Computed values

## Cs3NbAl2B3 (cesium niobium aluminum boride) (P-62m)
optB88-vdW results
calculated band gap: 0.00 eV

## RbCdBr3 (rubidium cadmium bromide) (P6_3/mmc)
PBEsol results
average high-frequency dielectric constant: 3.476
zero-frequency electronic refractive index (directional average): 1.865
optical birefringence (extraordinary minus ordinary): 0.038

## ordered Ba0.5Ca0.5WO4 (I-4)
r²SCAN results
cell volume per atom: 15.0 Å3/atom

## In2GaP3 (indium gallium phosphide) (P3m1)
r²SCAN results
mass density: 4.540 g/cc
avg. NN distance rNN: 2.456 angstrom
cell parameter a: 4.069 angstrom
unit-cell edge length c: 10.01 angstrom
average of the 4 shortest interatomic distances from the P site: 2.496 angstrom

## Hf4CP4 (I4/mmm)
PBE results
remark: doubtful: it includes the strain energy of another functional's geometry
formation energy: -0.53 eV atom⁻¹

## BaSc2HfO6 (P4/mmm), on the lattice of BaAl2HfO6
PBEsol results
effective mass of electrons: 0.47 m0

## half-Heusler ScNiSb (F-43m)
PBEsol+U results
bulk modulus K: 115 GPa

## Mg-Cd-Pb compound Mg2CdPb (F-43m)
PBEsol results
remark: doubtful
average electron speed at the Fermi level: 8.544 10⁵ m/s

## Ta3VO10 (tantalum vanadium oxide) (Pm), at 10 GPa
PBEsol results
direction-averaged hole mass mh (harmonic mean): 2.522 m0

## CuAu-ordered Ga2SbAs (P-4m2)
PBE results
cell volume per atom: 26.9 Å3/atom

## FeCo2NiB4 (Amm2), +2.4% uniaxial strain along [001]
PBEsol results
cell parameter a: 5.996 angstrom
unit-cell parameter b: 2.803 angstrom
unit-cell edge length c: 7.360 angstrom
mass density: 7.401 g/cc
avg. NN distance rNN: 1.960 angstrom
shortest Fe nearest-neighbour distance: 2.089 angstrom

## ordered ZnSn0.5Si0.5O3 (R3), (0001) plane strained biaxially by +2.4%, remaining dimensions unchanged
PBE+D3(BJ) results
direction-averaged hole mass mh (harmonic mean): 2.952 m0

## PbVCSn (P3m1)
PW91 results
net spin moment: 0.40 μB per atom

## Pb3SnTe4 (lead tin telluride) (P4/mmm)
r²SCAN results
calculated band gap: 0.59 eV

## rock-salt NaF (Fm-3m), uniaxial ε_[110] = +2%, ε⊥ = 0
vdW-DF-cx results
energy relative to the unstrained structure: 1.190 meV per atom
uniaxial tensile stress (negative in compression): 1.514 GPa

## Si5C2Ge3 (I-4m2), +1% biaxial strain in the (001) plane
PET-OMAD-S (machine-learned potential) results
cell volume per atom: 16.3 Å3/atom

## Al-Pt-Cu compound AlPtCu2 (P2/m)
PBE results
DOS within ~0.2 eV of EF: 0.350 states/eV per atom
average electron speed at the Fermi level: 6.413 10⁵ m/s

## WReS3Se, sheet, +1.5% uniaxial strain in its plane, at right angles to a shortest lattice vector
PBE results
calculated band gap: 0.00 eV

## BaPb2C2O6F2 (R-3m), -0.75% biaxial strain in the (10-10) plane
HSE06@PBE results
calculated minimum direct band gap: 5.306 eV

## Nb2CN (P3m1), (0001) plane strained biaxially by +3%, remaining dimensions unchanged
PBE results
remark: doubtful
average electron speed at the Fermi level: 3.463 10⁵ m/s

## PbCd2SeTe2 (Imm2)
HSE06@PBE results
calculated band gap: 1.48 eV

## Mn2AuZn (P4/mmm), +0.75% uniaxial strain along [110]
SevenNet-0 (machine-learned potential) results
remark: not the ground state
energy relative to the unstrained structure: 0.225 meV per atom
uniaxial tensile stress (negative in compression): 0.608 GPa

## Nb-W-Co compound NbWCo4 (F-43m), uniaxially strained by -1.5% along [001]
PBEsol results
DOS within ~0.2 eV of EF: 1.708 states/eV per atom
energy relative to the unstrained structure: 2.389 meV per atom
uniaxial tensile stress (negative in compression): -4.328 GPa

## CaH2O2, isolated sheet, strained +1.5% along both in-plane axes
r²SCAN results
ionisation energy: 5.23 eV